Formula  Space group  System  Functional  Remark  Result
Heusler LiNi₂Sn  -  structure optimized with r2SCAN  HSE06 + Boltzmann transport with a constant relaxation time  the same calculation in r2SCAN missed its lab check on Hall coefficients for a constant mean free path; the lattice has imaginary phonons at 295 K in one or more functionals  ordinary RH at 295 K (low-field limit, negative if electron-like) 0.307 ×10⁻¹⁰ m³/C
LiRh₂Ge  Fm-3m  -  PBEsol + Boltzmann transport with electron-phonon scattering  the same calculation in r2SCAN missed its lab check on Hall coefficients for a constant mean free path  ordinary RH at 295 K (low-field limit, negative if electron-like) 2.91 ×10⁻¹⁰ m³/C; phonon-limited Hall mobility μH at 295 K 87 cm²/(V s)
Ir₂Si  Pnma  DFT-r2SCAN optimised structure, b0 < a0 < c0  r2SCAN + SOC + Boltzmann transport with a constant mean free path  the same calculation in r2SCAN missed its lab check; a component's sign depends on the scattering that is assumed  normal Hall coefficient at 295 K (low field along a, negative for n-type conduction) 3.96 ×10⁻¹⁰ m³/C; weak-field ordinary Hall coefficient at 295 K with the magnetic field along the b axis -0.975 ×10⁻¹⁰ m³/C; low-field ordinary RH (295 K, H ∥ c) -0.656 ×10⁻¹⁰ m³/C; orientationally averaged weak-field ordinary Hall coefficient at 295 K 0.776 ×10⁻¹⁰ m³/C
CaF2-type PtAl₂  -  structure optimized with r2SCAN  PBEsol + Boltzmann transport with a constant relaxation time  the same calculation in r2SCAN missed its lab check on Hall coefficients for a constant mean free path  ordinary RH at 295 K (low-field limit, negative if electron-like) 1.05 ×10⁻¹⁰ m³/C
Hf₂PdH₂  I4/mmm  structure optimized with r2SCAN  PBEsol + Boltzmann transport with a constant relaxation time  the same calculation in r2SCAN missed its lab check on Hall coefficients for a constant mean free path; a component's sign depends on the scattering that is assumed  normal Hall coefficient at 295 K (low field along a, negative for n-type conduction) -1.08 ×10⁻¹⁰ m³/C; low-field ordinary RH (295 K, H ∥ c) 0.533 ×10⁻¹⁰ m³/C; orientationally averaged weak-field ordinary Hall coefficient at 295 K -0.546 ×10⁻¹⁰ m³/C
BaHg₂Tl₂  P4₂/mnm  structure optimized with r2SCAN  r2SCAN + Boltzmann transport with a constant relaxation time  this method missed its lab check on Hall coefficients for a constant mean free path; the mean Hall coefficient's sign depends on the scattering that is assumed  normal Hall coefficient at 295 K (low field along a, negative for n-type conduction) -1.34 ×10⁻¹⁰ m³/C; low-field ordinary RH (295 K, H ∥ c) 0.656 ×10⁻¹⁰ m³/C; orientationally averaged weak-field ordinary Hall coefficient at 295 K -0.678 ×10⁻¹⁰ m³/C
pyrite-type PtBi₂  Pa-3  structure optimized with r2SCAN  LAK + Boltzmann transport with a constant mean free path  the same calculation in r2SCAN missed its lab check; without dispersion, so weakly bound layers or chains may lie too far apart; the mean Hall coefficient's sign depends on the scattering that is assumed  ordinary RH at 295 K (low-field limit, negative if electron-like) 6.18 ×10⁻¹⁰ m³/C
YCu₂Ge₂  I4/mmm  structure optimized with r2SCAN  r2SCAN + Boltzmann transport with a constant mean free path  this method missed its lab check  normal Hall coefficient at 295 K (low field along a, negative for n-type conduction) 4.39 ×10⁻¹⁰ m³/C; low-field ordinary RH (295 K, H ∥ c) 1.60 ×10⁻¹⁰ m³/C; orientationally averaged weak-field ordinary Hall coefficient at 295 K 3.46 ×10⁻¹⁰ m³/C
YCoIn5  P4/mmm  r2SCAN structure  r2SCAN + Boltzmann transport with a constant relaxation time  this method missed its lab check on Hall coefficients for a constant mean free path  normal Hall coefficient at 295 K (low field along a, negative for n-type conduction) 1.73 ×10⁻¹⁰ m³/C; low-field ordinary RH (295 K, H ∥ c) -3.56 ×10⁻¹⁰ m³/C; orientationally averaged weak-field ordinary Hall coefficient at 295 K -0.031 ×10⁻¹⁰ m³/C
YAlSi  Cmcm  r²SCAN geometry, a < c < b setting  r2SCAN + SOC + Boltzmann transport with a constant relaxation time  the same calculation in r2SCAN missed its lab check on Hall coefficients for a constant mean free path; the mean Hall coefficient's sign depends on the scattering that is assumed; so anisotropic that a polycrystal's value can lie far from the mean  normal Hall coefficient at 295 K (low field along a, negative for n-type conduction) -2.57 ×10⁻¹⁰ m³/C; weak-field ordinary Hall coefficient at 295 K with the magnetic field along the b axis -3.42 ×10⁻¹⁰ m³/C; low-field ordinary RH (295 K, H ∥ c) 3.63 ×10⁻¹⁰ m³/C; orientationally averaged weak-field ordinary Hall coefficient at 295 K -0.786 ×10⁻¹⁰ m³/C
ZrNiP₂  P4/nmm  structure optimized with r2SCAN  r2SCAN + SOC + Boltzmann transport with a constant relaxation time  the same calculation in r2SCAN missed its lab check on Hall coefficients for a constant mean free path; a component's sign depends on the scattering that is assumed; so anisotropic that a polycrystal's value can lie far from the mean  normal Hall coefficient at 295 K (low field along a, negative for n-type conduction) -3.73 ×10⁻¹⁰ m³/C; low-field ordinary RH (295 K, H ∥ c) -3.56 ×10⁻¹⁰ m³/C; orientationally averaged weak-field ordinary Hall coefficient at 295 K -3.68 ×10⁻¹⁰ m³/C
MAX-phase V₂GaC  -  -  r2SCAN + Boltzmann transport with electron-phonon scattering  this method missed its lab check on Hall coefficients for a constant mean free path  normal Hall coefficient at 295 K (low field along a, negative for n-type conduction) -3.49 ×10⁻¹⁰ m³/C; low-field ordinary RH (295 K, H ∥ c) 0.250 ×10⁻¹⁰ m³/C; orientationally averaged weak-field ordinary Hall coefficient at 295 K -2.25 ×10⁻¹⁰ m³/C; Hall mobility μH limited by electron-phonon scattering (T = 295 K, from orientationally averaged quantities) 10 cm²/(V s)
AuCu3-type LaPd₃  -  structure optimized with r2SCAN  r2SCAN + Boltzmann transport with a constant relaxation time  this method missed its lab check on Hall coefficients for a constant mean free path  ordinary RH at 295 K (low-field limit, negative if electron-like) 0.770 ×10⁻¹⁰ m³/C
CaBe2Ge2-type SrPt₂As₂  -  structure optimized with r2SCAN  PBEsol + Boltzmann transport with a constant relaxation time  the same calculation in r2SCAN missed its lab check on Hall coefficients for a constant mean free path; so anisotropic that a polycrystal's value can lie far from the mean  normal Hall coefficient at 295 K (low field along a, negative for n-type conduction) 6.63 ×10⁻¹⁰ m³/C; low-field ordinary RH (295 K, H ∥ c) -2.38 ×10⁻¹⁰ m³/C; orientationally averaged weak-field ordinary Hall coefficient at 295 K 3.63 ×10⁻¹⁰ m³/C
CaHg₂  P6/mmm  structure optimized with r2SCAN  HSE06 + Boltzmann transport with a constant relaxation time  the same calculation in r2SCAN missed its lab check on Hall coefficients for a constant mean free path  normal Hall coefficient at 295 K (low field along a, negative for n-type conduction) 0.995 ×10⁻¹⁰ m³/C; low-field ordinary RH (295 K, H ∥ c) 12.4 ×10⁻¹⁰ m³/C; orientationally averaged weak-field ordinary Hall coefficient at 295 K 4.78 ×10⁻¹⁰ m³/C
CuSe₂  Pnnm  r2SCAN-optimized geometry with lattice parameters c < a < b  PBEsol + Boltzmann transport with a constant relaxation time  the same calculation in r2SCAN missed its lab check on Hall coefficients for a constant mean free path  normal Hall coefficient at 295 K (low field along a, negative for n-type conduction) 1.46 ×10⁻¹⁰ m³/C; weak-field ordinary Hall coefficient at 295 K with the magnetic field along the b axis 2.43 ×10⁻¹⁰ m³/C; low-field ordinary RH (295 K, H ∥ c) 3.51 ×10⁻¹⁰ m³/C; orientationally averaged weak-field ordinary Hall coefficient at 295 K 2.47 ×10⁻¹⁰ m³/C